- a-InGaZnO₄ with OH coverage of 6.9 nm⁻², surface Ga atom (bonded to 3 O, and to N of the adsorbate; 1.0 Å below the adsorbate-free surface's top heavy atom) beside the adsorbed product of the step O-H* + Ti(NMe2)4 → O-Ti(NMe2)3* + HNMe2, areal coverage of 0.86 per square nanometer: PBEsol ΔSCF on r2SCAN+rVV10 geometries (remark: its lab check passed, but had no case like this; one small patch, and a learned potential made the glass; the surface is metastable, as it has a lower form; its calibration, in a metal, may not carry over; the product may have lower forms) core-level Ga 2p3/2 binding energy (from the vacuum level of the adsorbate-free surface, calibrated to one measured line) 1121.68 eV
- bare GaN (101̄0) substrate, surface Ga atom (bonded to 3 N; 0.3 Å below the surface's top heavy atom; one of 6 alike): r2SCAN ΔSCF on r2SCAN+rVV10 geometries (remark: its lab check passed, but had no case like this; its calibration, in a metal, may not carry over) core-level Ga 2p3/2 binding energy (from the vacuum level, calibrated to one measured line) 1122.21 eV